{"compound": "monoclinic Pb4S2SeTe", "space_group": "Pm", "method": "DFT (PBEsol)", "mean separation ⟨d⟩ between lead and its 2 closest neighbors [angstrom]": 2.935}